{"formula": "antipolar orthorhombic (Pbca) ZrO2 doped with 18.8 cat.% Tm, charge-compensated by oxygen vacancies on 4.69% of the O sites", "case": "stress-free, one quasi-random Zr26Tm6O61 cell", "xc": "DFT (LDA)", "remark": "not checked against measurements; a more distorted form of the stress-free antipolar phase is lower", "shortest lattice parameter of the pseudocubic cell [Å]": 5.080, "intermediate pseudocubic lattice parameter [Å]": 5.082, "maximum pseudocubic lattice parameter [Å]": 5.166}
{"formula": "reaction Hf(N(CH3)2)4(NH2)* → Hf(HN(CH3)2)(N(CH3)2)3(NH)* on Hf/N-terminated HfN(100)", "xc": "rev-vdW-DF2", "breaking N-H bond distance at the TS [Å]": 1.31, "d_TS(N-H), forming bond [Å]": 1.40, "ν_imag of the transition state (magnitude, slab frozen) [cm⁻¹]": 1348, "total net Bader charge of the adsorbed species in the TS geometry [e]": -1.18, "zero-point energy correction to the forward activation energy [eV]": -0.12}
{"formula": "near-interface Si dangling bond (back bonds: 2 Si, 1 O) in HfSiO4 on Si(001)", "case": "0.6 Å into the Si from interface 2, the lower (001) face of Si against HfSiO4, total charge 0, reaction: Si-H + H′2 → Si-H′ + HH′", "xc": "r2SCAN + harmonic transition-state theory", "remark": "one path at one site in one model; only H's modes are counted; no tunnelling; the same calculation in HSE06 missed its lab check", "H/D KIE for the forward step at 125 °C": 2.4, "H/D KIE for the forward step at 400 °C": 2.1, "factor by which the reverse reaction is faster with hydrogen than with deuterium at 125 °C": 2.2, "factor by which the reverse reaction is faster with hydrogen than with deuterium at 400 °C": 2.1}
{"formula": "NTi", "sg": "Fm-3m", "case": "solute La atoms, rich limits set by the pure elements or spontaneous vacancies, ignoring other compounds", "xc": "RPBE on r2SCAN geometries", "remark": "the same calculation in r2SCAN missed its lab check", "equilibrium activation energy Q for diffusion via Ti vacancies in the Ti-rich limit, measured from its lowest-energy site [eV]": 4.69, "N-rich equilibrium activation enthalpy of diffusion via V_Ti, with its most stable site as the zero of energy [eV]": 2.92}
{"formula": "amorphous mixed oxide of indium, gallium and zinc in the atomic proportions 1:1:4", "case": "metal with a share of the trapped electrons at interstitial H (charge -1; with two electrons trapped on metals)", "xc": "LAK ΔSCF on r2SCAN geometries", "remark": "not checked against measurements; a learned potential made the glass; most sites may ionize in a larger cell; most sites include a lasting rearrangement of the glass; most sites are probably less stable than at charge +1", "1-sigma scatter of the Zn 2p core-electron binding energy shift (ΔCEBE) across 15 sites where the atom concerned is zinc [eV]": 0.27}
{"formula": "amorphous Ga-Zn-O with Ga:Zn = 2:1", "case": "Ga atom (neighbours O at 1.79, 1.83 and 1.89 Å; H at 1.66 Å; nearest metal Zn at 3.05 Å; 1.66 Å from the defect) at an O vacancy holding one H (charge 0; as H on metal; the missing O was bonded to 3 Ga; nearest metals Ga at 1.7 Å, Ga at 2.0 Å, Ga at 2.0 Å, Zn at 3.5 Å and Ga at 3.5 Å)", "xc": "HSE06 on r2SCAN geometries", "remark": "not checked against measurements; a learned potential made the glass; this method's Ga and In couplings were 30 to 70% too small in two measured radicals; the isotropic part lacks core polarization; this form is never the stable one in HSE06", "⁶⁹Ga Fermi-contact hyperfine constant [MHz]": 540, "⁶⁹Ga principal HFCC (smallest in magnitude) [MHz]": 503, "gallium-69 principal hyperfine parameter A of intermediate magnitude [MHz]": 508, "⁶⁹Ga HFC tensor principal value of greatest magnitude [MHz]": 610}
{"formula": "initially bare Si(100), with buckled dimers (p(2×2)), then modified (added HBr: 5.1 per nm²)", "case": "recoil ejection of SiH2 from the surface, kick along the outward normal to the group SiH2 as a whole, which has 2 Si-Si bonds to the surface and whose Si lies 2.05 Å below the highest atom, 1.18 nm² cell at 0 K", "xc": "DFT (r2SCAN)", "mean d_Si-Si to the surface prior to the kick [Å]": 2.34, "mean silicon-hydrogen bond length within the group before the kick [Å]": 1.48, "total QTAIM charge of the group prior to recoil [e]": 0.17}
{"formula": "Mg+Zr co-substituted rocksalt AlN (cation-site fractions: 25% Mg, 25% Zr)", "case": "stress-free, one quasi-random Al24Mg12Zr12N48 cell", "xc": "HSE06 on r2SCAN+rVV10 geometries", "remark": "not checked against measurements", "VBO vs. wurtzite phase, anion-site alignment [eV]": -0.41, "CBM relative to wurtzite CBM (aligned at the anions) [eV]": -0.21}
{"formula": "gold cluster (n = 6) on a monolayer MoTe2 support", "case": "lowest flat-lying form", "xc": "r2SCAN+rVV10", "remark": "the flat form isn't level", "shortest Au-Au bond length in the cluster [Å]": 2.62, "shortest distance to a surface Te atom [Å]": 2.72, "overall charge state of the cluster from Bader charge analysis [e]": -0.59, "net Hirshfeld spin moment of the cluster [Bohr magnetons]": 0.0, "cluster–support adhesion energy, E_adh (gas-phase cluster fixed in the adsorbed geometry as reference, positive for binding) [eV]": 3.24}
{"formula": "monoclinic O2Zr", "sg": "P2_1/c", "case": "v(O)-Ga(Zr) pair, charge 0, spin 1/2, on the O site with 3 Zr at a mean 2.09 Å, about C1 symmetry, nucleus: O with 1 Ga at 1.91 Å and 2 Zr at 2.04 to 2.16 Å, 4.04 Å from the atom with the most spin", "xc": "r2SCAN on HSE06 geometries", "remark": "this charge is never the stable one; in a test radical the isotropic part was over 25% off the all-electron value", "isotropic ¹⁷O HFCC [MHz]": -22.0, "uniaxial hyperfine constant b of the oxygen-17 nucleus (A∥ = a + 2b) [MHz]": -2.70}
{"formula": "dissociation of adsorbed CH3OH into adsorbed CH3O and H on N(CH3)2-precovered Mo(110) (4.5 N(CH3)2 per nm²)", "case": "1.12 nm² cell", "xc": "RPBE//rev-vdW-DF2", "remark": "the layer rearranges into a higher form than its reference, and a lower one may exist; any barrier to entering the layer is left out", "transition-state energy relative to the gas-phase reactant [eV]": 1.05}
{"formula": "perovskite-type KNbO3", "case": "(110) film at +2% biaxial strain, space group Cm", "xc": "r2SCAN+rVV10", "remark": "not checked against measurements; functionals give different space groups; one mode may be slightly unstable", "energy cost of straining the stress-free cell [meV per formula unit]": 37.5, "½(σ_11 + σ_22) in the film plane (positive when tensile) [GPa]": 4.6}
{"formula": "amorphous mixed oxide of indium, gallium and zinc in the atomic proportions 1:3:6", "case": "Ga atom (with a share of the trapped electrons; neighbours O at 1.88, 1.90 and 1.94 Å; nearest metal Zn at 2.53 Å; 1.61 Å from the defect) at an O vacancy (charge 0; the missing O was bonded to 1 Ga and 3 Zn; nearest metals Ga at 1.6 Å, Zn at 1.6 Å, Zn at 2.1 Å, Zn at 2.4 Å and Ga at 3.4 Å)", "xc": "DFT (r2SCAN)", "remark": "a learned potential made the glass", "increase in s-electron count within the atomic sphere relative to the same atom without the defect": 0.09}
{"formula": "hydroxyl-covered monoclinic HfO2(-111) with OH densities of 2.3 nm⁻² (terminal) and 2.3 nm⁻² (bridging)", "case": "C atom (in C6H6N; bonded to H and 2 C; one of 5 alike) of the adsorbed product of the step OH* + aniline → NHPh* + H2O, coverage 0.76 per nm²", "xc": "r2SCAN ΔSCF on r2SCAN+rVV10 geometries", "remark": "not checked against measurements; the product may have lower forms", "core-level C 1s binding-energy shift (relative to C bonded to H and 2 C in gaseous aniline, C-C 1.39 to 1.40 Å) [eV]": -0.63, "initial-state part of the C 1s shift (relative to C bonded to H and 2 C in gaseous aniline, C-C 1.39 to 1.40 Å) [eV]": 0.61, "final-state (screening) part of the C 1s shift (relative to C bonded to H and 2 C in gaseous aniline, C-C 1.39 to 1.40 Å) [eV]": -1.24}
{"formula": "GaInO4Zn", "sg": "P2/m", "case": "v(Zn)-W(In) pair, Ga and Zn ordered in rows, charge 0, spin 1/2, on the In site with 6 O at a mean 2.19 Å, about C1 symmetry, nucleus: Ga with 5 O at 1.86 to 2.04 Å, 3.15 Å from the atom with the most spin", "xc": "PBEsol on HSE06 geometries", "remark": "sensitive to the k-mesh; the isotropic part lacks core polarization", "⁶⁹Ga isotropic hyperfine coupling [MHz]": 205, "anisotropic part (A∥ − a_iso)/2 of the ⁶⁹Ga hyperfine interaction [MHz]": 2.21}
{"formula": "free-standing (001) slab of polar orthorhombic (Pca21) ZrO2 with 6 cation layers", "case": "polar axis c, 1×2 cell, with 2 × (OH⁻ added on the positive face and H⁺ added on the negative face), doped with 2 Dy for Zr and 1 O vacancy per 53 Å² cell, dopants in the outermost cation layer at the polarization's negative face", "xc": "r2SCAN+rVV10", "remark": "this method missed its lab check; the doped film is only metastable with the dopants in the middle; includes a rearrangement of a face with the dopants in the middle", "Dy segregation energy from the middle of the slab, negative values favourable [eV per Dy]": -0.277}
{"formula": "(111) surface of germanium with every outermost atom terminated by a single hydrogen atom", "case": "etch step (*Ge)SiH2Cl + HCl(g) → *GeH + SiH2Cl2(g) (HCl breaking the last Si-Ge back bond), 1.25 nm² cell", "xc": "r2SCAN+rVV10", "Ge–H distance of the newly created bond at the product geometry [Å]": 1.54}
{"formula": "cubic O3Y2", "sg": "Ia-3", "case": "substitutional vanadium on the Y site, charge -1, spin 3/2, on the Y site with 6 O at a mean 2.28 Å, about S6 symmetry, nucleus: V with 6 O at 2.27 Å, part of the defect and with the most spin", "xc": "PBEsol on HSE06 geometries", "atomic spin population (Voronoi partitioning) [electrons]": 2.659}
{"formula": "reaction Mo(N(CH3)2)4* → Mo(CH3NCH2)(N(CH3)2)3* + H* on Si-terminated tetragonal MoSi2(112) precovered with 4.8 H per nm²", "case": "1.65 nm² cell", "xc": "optB88-vdW//rev-vdW-DF2", "remark": "the same calculation in rev-vdW-DF2 missed its lab check on clean surfaces' barriers; the surface itself rearranges; the clean surface was searched harder than the layer; the clean surface's value is doubtful", "ΔE_TS relative to the clean surface (gas-phase reference for both) [eV]": -0.19}
{"formula": "anatase O2Ti", "case": "N(O)-F(O) pair, charge +1, spin 1/2, about Cs symmetry, nucleus: Ti with 4 O at 1.85 to 1.93 Å, 1 N at 2.00 Å and 1 F at 2.26 Å, 2.0 Å from the atom with the most spin", "xc": "hybrid DFT (HSE06)", "remark": "this charge is never the stable one", "local p-channel spin population (PAW-sphere projection) [electrons]": -0.002, "d-projected spin magnetization within the atom's PAW sphere [electrons]": -0.023}
{"formula": "the gas-phase dissociative ionization e⁻ + Mo(vtms)(CO)5 → Mo(vtms)(CO)4 + CO⁺ + 2 e⁻", "case": "vtms: vinyltrimethylsilane", "xc": "ωB97M-V//ωB97X-D3(BJ)", "remark": "not checked against measurements; a structure keeps a stray imaginary mode", "thermodynamic threshold (T = 0 K) [eV]": 15.42}
{"formula": "the reaction SiH2F2* → SiHF2* + H* on Si-terminated HfSi(210) (axes b < c < a)", "xc": "r2SCAN+rVV10//rev-vdW-DF2", "remark": "the same calculation in rev-vdW-DF2 missed its lab check; the top lies below the separated reactants or products", "activation energy (E_a) relative to the adsorbed reactant state [eV]": 0.34, "transition-state energy relative to the gas-phase reactant [eV]": -1.17}
{"formula": "the aqueous cleavage of the Sc-N bond of ScF2(H2O)-NHSc(OH)2(H2O) (a cluster model of ScN) by water", "case": "3 further explicit waters, in pure water, hydrolysis", "xc": "B3LYP-D4/C-PCM", "remark": "this method missed its lab check; the metal has fewer neighbors than in many solids, so may react far more easily than its film; the metal may hold too few waters; ωB97M-V's barriers on metals are below measured ones; forms with a further bridge, which can be much lower, were left out", "ΔG at 25 °C from the lower to the upper of the two points defining the ωB97M-V barrier [kJ/mol]": 49.1}
{"formula": "gaseous ReOBr", "case": "name: bromooxorhenium", "xc": "G0W0@ωB97X-D3(BJ)//ωB97X-D3(BJ)", "remark": "not checked against measurements", "electron binding energy of occupied level 7, numbered downward from the highest with degenerate levels taken together [eV]": 11.9, "electron binding energy of occupied level 8, numbered downward from the highest with degenerate levels taken together [eV]": 12.6, "electron binding energy of occupied level 9, numbered downward from the highest with degenerate levels taken together [eV]": 13.0, "electron binding energy of occupied level 10, numbered downward from the highest with degenerate levels taken together [eV]": 14.1, "electron binding energy of occupied level 11, numbered downward from the highest with degenerate levels taken together [eV]": 14.6, "electron binding energy of occupied level 12, numbered downward from the highest with degenerate levels taken together [eV]": 15.1}